Simulation summary

Within r²SCAN, MnNi2CaO6 (C2) is found to have a net spin moment of 0.00 μ_B/atom.
KC8Br (Pmmm) was studied in r2SCAN+rVV10, where its net spin moment equals 0.00 μ_B/atom.